With r2SCAN, we obtain for Ir$_{3}$Mn in I4/mmm an unscreened plasma energy of the conduction electrons of 4.50 eV, an unscreened plasma energy (minimum over polarisation directions) of 2.81 eV, a localised surface plasmon Q factor (−ε$_{1}$/ε$_{2}$) for 633 nm light of 0.24, a solar energy absorption of an opaque layer of 28 %, a visible light transmittance of a 10 nm film of 10 % and a width of the hyperbolic frequency range of 0.00 eV. Calculations on Y2NbPt3Ge4 in P-4m2 with r2SCAN yield a mean atoms-in-molecules (AIM) charge on Y of 1.81 e, a mean atoms-in-molecules (AIM) charge on Nb of 1.00 e, a mean atoms-in-molecules (AIM) charge on Pt of -1.43 e and a mean atoms-in-molecules (AIM) charge on Ge of -0.08 e. With r2SCAN, we obtain for NiFeV$_{2}$ in P4/mmm a V atomic magnetic moment μ(V) of 1.47 μB, a Fe atomic magnetic moment μ(Fe) of -2.25 μB and a Ni atomic magnetic moment μ(Ni) of 0.51 μB. With r2SCAN, we obtain for SnNb$_{6}$Sb in Pm-3 an average volume per atom of 19 Å3/atom. Calculations on K$_{4}$IO$_{5}$ in I4 with HSE06 yield a calculated E$_{g}$^dir of 1.91 eV and a calculated band gap in the presence of spin-orbit coupling of 1.77 eV. With r2SCAN+rVV10 shifted to the HSE06 gap, we obtain for PaSeSBr in P3m1 an ordinary index n$_{o}$ at 589 nm (E ⊥ c) of 3.81 and an index of refraction for c-polarized light (589 nm) of 3.18. With r2SCAN, we obtain for Al$_{8}$Cr$_{4}$Ho in I4/mmm a d$_{NN}$(Cr–Cr) of 2.59 Å, a Cr–Al nearest-neighbor distance of 2.60 Å, a d$_{NN}$(Al–Al) of 2.73 Å and a Ho–Al nearest-neighbor distance of 3.13 Å. With r2SCAN+U+rVV10, we obtain for MnAgTl$_{2}$Cl$_{6}$ in I4/m a centre of gravity of the occupied Mn 3d states with respect to the Fermi energy of -3.73 eV, a Cl 3p orbital occupancy per atom of 5.5 and a centre of gravity of the occupied Cl 3p states with respect to the Fermi energy of -2.68 eV. Calculations on Np$_{2}$CeSr$_{3}$N$_{6}$ in C2/m with r2SCAN yield an average volume per atom of 17 Å3/atom. With r2SCAN, we obtain for AlWRu$_{2}$ in Fm-3m an interband ε$_{2}$ at 3 eV of 39 and an interband ε$_{2}$ at 5 eV of 11. Calculations on NpB$_{2}$C in R-3m with r2SCAN yield a mean Np Bader volume of 18.0 Å^3, a mean B Bader volume of 7.4 Å^3 and a mean C Bader volume of 12.8 Å^3. Calculations on Sn$_{2}$GaY$_{3}$ in Pnma with r2SCAN yield a Ga–Sn nearest-neighbor distance of 2.73 Å and an Y–Ga nearest-neighbor distance of 2.97 Å.